Computed values

When an inhibitor layer of 1-hexyne (bound by BuCCH → C6H9* + ½ H2) on bare W(110) (1.48 nm² cell) is calculated with optB88-vdW//r2SCAN+rVV10 (remark: r2SCAN+rVV10 missed its lab check on layers' densities and losses; the full layer's count is a toss-up), the saturation coverage θ_sat (filled until no sites remain or further molecules gain over 2.0 eV less than the first) is 6.1 molecules per nm².
We ran rev-vdW-DF2//r2SCAN+rVV10 on an inhibitor layer of hexanethiol (bound by HexSH → C6H13S* + ½ H2) on clean Ru(0001) surface (1.57 nm² cell) (remark: r2SCAN+rVV10 missed its lab check on layers' densities and losses) and found that its saturation coverage θ_sat (filled until no sites remain or further molecules gain over 2.0 eV less than the first) is 5.7 molecules per nm².
When an inhibitor layer of ethanethiol (bound by EtSH + OH* → C2H5S* + H2O) on amorphous Al2O3 surface with an OH density of 7.2 nm⁻² (1.11 nm² cell) is calculated with optB88-vdW//r2SCAN+rVV10 (remark: r2SCAN+rVV10 missed its lab check on layers' densities and losses; one patch of a glass that a learned potential made; the full layer is unfavourable at 200 °C and 100 Pa; the slab has a lower form), the saturation coverage θ_sat (filled until no sites remain or further molecules gain over 0.5 eV less than the first) is 4.5 molecules per nm².
When an inhibitor layer of isopropanol (bound by iPrOH → C3H7O* + H*, opening a bond of the surface) on amorphous Si3N4 with 4.3×10¹⁴ cm⁻² NH2 and 4.3×10¹⁴ cm⁻² NH (1.16 nm² cell) is calculated with HSE06-D3(BJ)//r2SCAN+rVV10 (remark: r2SCAN+rVV10 missed its lab check on layers' densities and losses; one more molecule would fit; one patch of a glass that a learned potential made; sensitive to the site; the slab has a lower form; this layer may not form), the saturation coverage θ_sat (filled until no sites remain or further molecules gain over 0.8 eV less than the first) is 1.7 molecules per nm².
We ran HSE06-D3(BJ)//r2SCAN+rVV10 on an inhibitor layer of aniline (bound by aniline → C6H6N* + H*) on unpassivated a-HfO2 slab without adsorbates (1.19 nm² cell) (remark: r2SCAN+rVV10 missed its lab check on layers' densities and losses; one patch of a glass that a learned potential made) and found that its saturation coverage θ_sat (filled until no sites remain or further molecules gain over 0.5 eV less than the first) is 1.7 molecules per nm².
When an inhibitor layer of chlorotrimethylsilane (bound by SiMe3Cl + H* → SiC3H9* + HCl) on amorphous SiO2 surface with an OH density of 4.1 nm⁻² (1.45 nm² cell) is calculated with optB88-vdW//r2SCAN+rVV10 (remark: r2SCAN+rVV10 missed its lab check on layers' densities and losses; one patch of a glass that a learned potential made; the slab has a lower form; this layer may not form), the saturation coverage θ_sat (filled until no sites remain or further molecules gain over 0.5 eV less than the first) is 2.8 molecules per nm².
When an inhibitor layer of trimethoxy(propyl)silane (bound by Si(nPr)(OMe)3 → SiC5H13O2* + CH2O* + ½ H2) on clean Mo(110) surface (1.54 nm² cell) is calculated with optB88-vdW//r2SCAN+rVV10 (remark: r2SCAN+rVV10 missed its lab check on layers' densities and losses; the first product reacted further), the saturation coverage θ_sat (filled until no sites remain or further molecules gain over 1.5 eV less than the first) is 2.0 molecules per nm².
We ran RPBE//r2SCAN+rVV10 on an inhibitor layer of butylphosphonic acid (bound by BuPO3H2 → BuPO3H2*) on TiN(111) with a full monolayer of O at the next-layer N lattice sites and 1/3 ML H bonded to O (1.62 nm² cell) (remark: r2SCAN+rVV10 missed its lab check on layers' densities and losses) and found that its saturation coverage θ_sat (filled until no sites remain or further molecules gain over 0.5 eV less than the first) is 3.7 molecules per nm².
We ran HSE06-D3(BJ)//r2SCAN+rVV10 on an inhibitor layer of butanethiol (bound by BuSH + NH2* → C4H9S* + NH3) on Si(100)-(2×1) with one Si–NH2 and one Si–H per dimer and all Si–NH2 sites along the same edge of the row (1.18 nm² cell) (remark: r2SCAN+rVV10 missed its lab check on layers' densities and losses; this layer may not form) and found that its saturation coverage θ_sat (filled until no sites remain or further molecules gain over 0.5 eV less than the first) is 3.4 molecules per nm².
We ran rev-vdW-DF2//r2SCAN+rVV10 on an inhibitor layer of trimethylamine (bound by NMe3 → C3H8N* + ½ H2) on clean Cu(111) surface (1.48 nm² cell) (remark: r2SCAN+rVV10 missed its lab check on layers' densities and losses; the full layer is unfavourable at 200 °C and 100 Pa; this layer may not form) and found that its saturation coverage θ_sat (filled until no sites remain or further molecules gain over 0.5 eV less than the first) is 2.7 molecules per nm².